[DFT (PBEsol)] Ga2CdZnBa (Imm2): lowest optical phonon frequency at Γ (imaginary shown as negative) = 67.85 1/cm
[SevenNet-0 (machine-learned potential)] SnTiPb2O6 (Fm-3m): lowest optical phonon frequency at Γ (imaginary shown as negative) = -136.8 1/cm
[r2SCAN+D3(BJ)-ATM] Ba2Si3O8 (P21), +1.5% biaxial strain in the (001) plane: lowest optical phonon frequency at Γ (imaginary shown as negative) = 46.67 1/cm
[MACE-MPA-0 (machine-learned potential)] NiPdCo6 (Pmm2): lowest optical phonon frequency at Γ (imaginary shown as negative) = 95.45 1/cm
[DFT (PBEsol)] BBO (BaB2O4) (R3c), +1% uniaxial strain along [0001]: lowest optical phonon frequency at Γ (imaginary shown as negative) = 50.31 1/cm, mean high-frequency relative permittivity = 2.862, n∞ (orientational average) = 1.692, Δn (ne − no) = -0.135 [experimental value: unstrained BaB2O4 (β, R3c): refractive index 1.66 (single crystal), size of the birefringence 0.12 (single crystal, at 532 nm)]
[PET-OMAD-S (machine-learned potential)] K4HClBr2 (P2/m): lowest optical phonon frequency at Γ (imaginary shown as negative) = 42.34 1/cm
[MACE-MPA-0+D3(BJ) (machine-learned potential)] C14H10Cl4FeO2S7 (P-1): lowest optical phonon frequency at Γ (imaginary shown as negative) = 23.27 1/cm
[MACE-MPA-0 (machine-learned potential)] AlMnLa2O6 (P4/mmm): lowest optical phonon frequency at Γ (imaginary shown as negative) = -149.3 1/cm
[SevenNet-l3i5 (machine-learned potential)] SnNiRu2Si2 (P4/mmm) (remark: doubtful: it relaxed to a cell whose proportions differ from the given one's by over 8%): lowest optical phonon frequency at Γ (imaginary shown as negative) = -51.77 1/cm
[r2SCAN meta-GGA] HgMg2S2Se (P3m1): lowest optical phonon frequency at Γ (imaginary shown as negative) = 31.61 1/cm
[DFT (PBEsol)] AuPdHf (I4mm): lowest optical phonon frequency at Γ (imaginary shown as negative) = 121.8 1/cm
[MEAM (force field)] Ni2Fe2Mn3 (Imm2): lowest optical phonon frequency at Γ (imaginary shown as negative) = 75.04 1/cm
[PET-OMAD-S (machine-learned potential)] InSr2 (P-62m): lowest optical phonon frequency at Γ (imaginary shown as negative) = 43.98 1/cm
[PET-OMAD-S (machine-learned potential)] Na3BrI2 (Imm2): lowest optical phonon frequency at Γ (imaginary shown as negative) = 23.74 1/cm
[PET-OMat-S (machine-learned potential)] RhNi7 (Fm-3m): lowest optical phonon frequency at Γ (imaginary shown as negative) = 120.2 1/cm
[PET-OMat-S (machine-learned potential)] CuIr3Ti2Si4 (P-4m2): lowest optical phonon frequency at Γ (imaginary shown as negative) = 47.37 1/cm
[MACE-MPA-0 (machine-learned potential)] Zr8V (I4/mmm): lowest optical phonon frequency at Γ (imaginary shown as negative) = -48.71 1/cm
[SOGGA] Cs2PdH6 (Fm-3m): lowest optical phonon frequency at Γ (imaginary shown as negative) = 57.46 1/cm, mean high-frequency relative permittivity = 2.928, n∞ (orientational average) = 1.711, Δn (ne − no) = 0.000
[DFT (PBEsol)] Ir12PtNi (P-1): lowest optical phonon frequency at Γ (imaginary shown as negative) = 95.80 1/cm
[HSE06 hybrid DFT] AuAlS2 (I-42d): lowest optical phonon frequency at Γ (imaginary shown as negative) = -31.11 1/cm
[SevenNet-0 (machine-learned potential)] HfMgTi2P2 (I4mm): lowest optical phonon frequency at Γ (imaginary shown as negative) = 106.9 1/cm
[PET-MAD-S 1.6 (machine-learned potential)] AlGa2AsN2 (C2221): lowest optical phonon frequency at Γ (imaginary shown as negative) = 118.0 1/cm
[DFT (PBEsol)] Sn4CuCoNi2 (P-3m1): lowest optical phonon frequency at Γ (imaginary shown as negative) = 85.94 1/cm
[DFT (PBEsol)] Hg3BeSTe3 (R3m): lowest optical phonon frequency at Γ (imaginary shown as negative) = 16.65 1/cm
[r2SCAN meta-GGA] Cu2Ni7 (P-62m) (remark: doubtful): lowest optical phonon frequency at Γ (imaginary shown as negative) = 49.24 1/cm
[DFT (PBEsol)] MgCd3SSe3 (P3m1): lowest optical phonon frequency at Γ (imaginary shown as negative) = 27.25 1/cm
[GFN1-xTB (tight binding)] Pb4HgSe5 (I4/mmm): lowest optical phonon frequency at Γ (imaginary shown as negative) = 19.61 1/cm
[EAM (force field)] AuNi2Pd9 (P4/mmm): lowest optical phonon frequency at Γ (imaginary shown as negative) = 63.76 1/cm
[MACE-MPA-0 (machine-learned potential)] CsCrO2 (Fd-3m): lowest optical phonon frequency at Γ (imaginary shown as negative) = -147.2 1/cm
[PET-OMAD-S (machine-learned potential)] MgSbTe2Br (C2/m): lowest optical phonon frequency at Γ (imaginary shown as negative) = 32.61 1/cm
[PET-OMat-S (machine-learned potential)] AgCo8 (I4/mmm): lowest optical phonon frequency at Γ (imaginary shown as negative) = -119.2 1/cm
[SevenNet-0 (machine-learned potential)] In3Os (P42/mnm): lowest optical phonon frequency at Γ (imaginary shown as negative) = 29.61 1/cm